Computed values

With PBEsol, we obtain for MoSi<sub>2</sub> (I4/mmm, #139) (remark: not checked against measurements; may not be converged with the cell's size) an energy of formation of a Schottky defect per formula unit in the dilute limit of 7.11 eV, a formation energy of a well-separated antisite pair of 8.79 eV, a Mo Frenkel pair formation energy for well-separated defects of 12.14 eV and a Si Frenkel pair formation energy for well-separated defects of 7.53 eV.